Computed values

Q: What does r²SCAN give for WTa5 (Cmmm)?
A: The DOS at the Fermi level (SOC included) is 1.10 per eV per atom and the atomization energy per atom with SOC is 7.56 eV per atom.

Task: estimate the r²SCAN result for LaAu4 (I4/mmm).
Answer: DOS at the Fermi level (SOC included) 0.33 per eV per atom

Task: estimate the r²SCAN result for GaIrRhCa2 (Imm2).
Answer: DOS at the Fermi level (SOC included) 0.35 per eV per atom

Task: estimate the r²SCAN result for Zn2Rh4VHf (P4/mmm).
Answer: DOS at the Fermi level (SOC included) 0.43 per eV per atom and atomization energy per atom with SOC 5.02 eV per atom